First-principles data

With AM05, we obtain for a neutral Zr-on-Hf antisite (Zr_Hf) (site 1 of 2) in orthorhombic ordered Hf0.75Zr0.25O2 (Pmm2) (48-atom supercell, referenced to the pure elements) (remark: doubtful: it includes the strain energy of another functional's geometry) a defect formation enthalpy ΔH_f of 0.28 eV. With DFT (LDA), we obtain for a neutral N vacancy defect (Vac_N) (next to 1 Al and 3 Ga) in trigonal GaAl2N3 (P3m1) (24-atom supercell, referenced to the pure elements) (remark: doubtful: it includes the strain energy of another functional's geometry) a defect formation enthalpy ΔH_f of 4.33 eV. With DFT (LDA), we obtain for a neutral H interstitial in SiO2 (P1) (24-atom cell, Si-rich) (remark: doubtful: it includes the strain energy of another functional's geometry) a defect formation enthalpy ΔH_f of 2.33 eV. Calculations on a neutral As vacancy (next to 6 Na and 3 Sr) in NaSrAs (P-62m) (27-atom cell, from the pure elements) with DFT-PBEsol yield a defect formation enthalpy ΔH_f of 3.33 eV. With r2SCAN+D3(BJ), we obtain for a neutral Se-on-W antisite (Se_W) in hexagonal NbW2MoSe8 (P-6m2) (36-atom supercell, referenced to the pure elements) a defect formation enthalpy ΔH_f of 4.63 eV. Calculations on a neutral N vacancy defect (Vac_N) (site 2 of 4) in monoclinic ordered Hf0.5Ti0.5N (P2/m) (24-atom supercell, referenced to the pure elements) with PET-OMat-S (machine-learned potential) yield a defect formation enthalpy ΔH_f of 3.19 eV. With DFT-PBE, we obtain for a neutral Si vacancy in hexagonal diamond Si (P63/mmc) (36-atom cell, from the pure elements) a defect formation enthalpy ΔH_f of 3.42 eV. As measured, Si (Fd-3m) has a vacancy formation energy of 4 eV (high-purity bulk, annealed in hydrogen). Calculations on a neutral N vacancy defect (Vac_N) (next to 3 In and 3 Sc) in trigonal ScInAlN3 (P3m1) ((0001) biaxial strain ε = -1.5%, 24-atom cell, relative to the pure elements) with DFT-PBE (remark: doubtful: it includes the strain energy of another functional's geometry) yield a defect formation enthalpy ΔH_f of 2.35 eV. With DFT-r2SCAN, we obtain for a neutral Sn-on-Zn antisite (Sn_Zn) in a sheet of Sn2ZnO3 (36-atom supercell, referenced to the pure elements) (remark: doubtful: it relaxed to a cell whose proportions differ from the given one's by over 8%) a defect formation enthalpy ΔH_f of 0.11 eV. With DFT-PBEsol, we obtain for a neutral S vacancy defect (Vac_S) in trigonal Pb3S2Se (P-3m1) (24-atom supercell, referenced to the pure elements) a defect formation enthalpy ΔH_f of 2.07 eV. Calculations on a neutral Al vacancy defect (Vac_Al) in TiSi2-type RuAl2 (in the aluminum-rich limit, using a cell of 24 atoms) with PET-OMat-S (machine-learned potential) yield a defect formation enthalpy ΔH_f of 2.19 eV. With SevenNet-0 (machine-learned potential), we obtain for neutral interstitial Cu (Cu_i) in rhombohedral ordered Ge0.3Si0.7 (R3m) (in the silicon-rich limit, using a cell of 30 atoms) a defect formation enthalpy ΔH_f of 0.66 eV. With DFT-PBEsol, we obtain for a neutral O vacancy (next to 1 Mo) in WMoO6 (P4/nmm) (32-atom cell, from the pure elements) a defect formation enthalpy ΔH_f of 2.31 eV. With MACE-MPA-0 (machine-learned potential), we obtain for a neutral Co-on-Al antisite (Co_Al) (next to 6 Al and 8 Cu) in tetragonal CoCu2Al3 (P4/mmm) (24-atom supercell, referenced to the pure elements) a defect formation enthalpy ΔH_f of 0.14 eV. With DFT-PBE, we obtain for a neutral Ta vacancy defect (Vac_Ta) in trigonal TaNbCN (P3m1) (36-atom supercell, referenced to the pure elements) (remark: doubtful: it includes the strain energy of another functional's geometry) a defect formation enthalpy ΔH_f of 2.14 eV. Calculations on a neutral Sn vacancy defect (Vac_Sn) (site 2 of 2) in orthorhombic ordered Sn0.75Ge0.25O2 (Immm) (24-atom supercell, referenced to the pure elements) with PBE+D3(BJ) (remark: doubtful: it includes the strain energy of another functional's geometry) yield a defect formation enthalpy ΔH_f of 12.04 eV. With LAK, we obtain for a neutral Ti-on-Zr antisite (Ti_Zr) in orthorhombic ordered Zr0.5Ti0.5O2 (Pnc2) (24-atom supercell, referenced to the pure elements) (remark: doubtful: it includes the strain energy of another functional's geometry) a defect formation enthalpy ΔH_f of 1.40 eV. Calculations on a neutral S-on-Mo antisite (S_Mo) (next to 6 Se) in monoclinic W2Mo3S3Se7 (Cm) (30-atom supercell, referenced to the pure elements) with DFT-PBEsol (remark: doubtful: it includes the strain energy of another functional's geometry) yield a defect formation enthalpy ΔH_f of 4.65 eV. With TPSS, we obtain for a neutral Se vacancy defect (Vac_Se) (next to 3 Ta) in trigonal TaWS2Se2 (P3m1) (24-atom supercell, referenced to the pure elements) (remark: doubtful: it includes the strain energy of another functional's geometry) a defect formation enthalpy ΔH_f of 2.28 eV. Calculations on a neutral Se vacancy defect (Vac_Se) in monoclinic Tl3AsSe2S (Cm) (28-atom supercell, referenced to the pure elements) with DFT-r2SCAN (remark: doubtful: it includes the strain energy of another functional's geometry) yield a defect formation enthalpy ΔH_f of 1.68 eV. With MACE-MPA-0 (machine-learned potential), we obtain for a neutral native P interstitial (P_i) in orthorhombic ordered GaP0.25As0.75 (Amm2) (32-atom supercell, referenced to the pure elements) a defect formation enthalpy ΔH_f of 2.41 eV. With DFT-PBE, we obtain for a neutral W vacancy defect (Vac_W) (6-fold site) in rhombohedral HfNbW2C3 (R3m) (28-atom supercell, referenced to the pure elements) a defect formation enthalpy ΔH_f of 2.79 eV. With SevenNet-l3i5+D3(BJ) (machine-learned potential), we obtain for a neutral Se-on-S antisite (next to 1 Cd and 3 Hg) in Cd4Hg2S3Se3 (P3m1) (36-atom cell, from the pure elements) a defect formation enthalpy ΔH_f of 0.11 eV. With PET-OMat-S (machine-learned potential), we obtain for a neutral C vacancy defect (Vac_C) (next to 2 Nb and 3 Ta) in hexagonal ordered Ta0.5Nb0.5C (P-6m2) (32-atom supercell, referenced to the pure elements) a defect formation enthalpy ΔH_f of 1.59 eV. With DFT-r2SCAN, we obtain for a neutral F vacancy defect (Vac_F) (3-fold site) in orthorhombic CaF2 (Pnma) (in the calcium-rich limit, using a cell of 24 atoms) a defect formation enthalpy ΔH_f of 0.69 eV. Calculations on a neutral native Al interstitial (Al_i) in hexagonal LaYAl6 (P-6m2) (48-atom supercell, referenced to the pure elements) with DFT-r2SCAN yield a defect formation enthalpy ΔH_f of 2.32 eV. Calculations on a neutral Se-on-Ga antisite (Se_Ga) (next to 1 Al, 2 S and 1 Se) in a sheet of AlGa5Se3S3 (36-atom supercell, referenced to the pure elements) with SevenNet-l3i5 (machine-learned potential) yield a defect formation enthalpy ΔH_f of 1.51 eV. Calculations on a neutral Zr-on-Mg antisite (Zr_Mg) (4-fold site) in hexagonal Mg2Zr3O8 (P63mc) (26-atom supercell, referenced to the pure elements) with DFT-PBE yield a defect formation enthalpy ΔH_f of 0.96 eV. With DFT-PBEsol, we obtain for a neutral Pt vacancy defect (Vac_Pt) in geversite (PtSb2) (in the platinum-rich limit, using a cell of 24 atoms) a defect formation enthalpy ΔH_f of 3.25 eV. With r2SCAN+D3(BJ), we obtain for a neutral La vacancy in fluorite-type LaH2 (Fm-3m) (48-atom cell, H-rich) (remark: doubtful: it includes the strain energy of another functional's geometry) a defect formation enthalpy ΔH_f of 1.36 eV. Calculations on a neutral Pt vacancy defect (Vac_Pt) in MnP-type PtSi (in the platinum-rich limit, using a cell of 32 atoms) with DFT-PBEsol yield a defect formation enthalpy ΔH_f of 1.82 eV. With MACE-MPA-0 (machine-learned potential), we obtain for a neutral Te vacancy defect (Vac_Te) in rhombohedral SnGeSTe (R3m) (28-atom supercell, referenced to the pure elements) a defect formation enthalpy ΔH_f of 1.12 eV.